Task: estimate the r2SCAN+D3(BJ) result for HfPt3S8 (P-3m1).
Answer: atomic volume 19 A^3/atom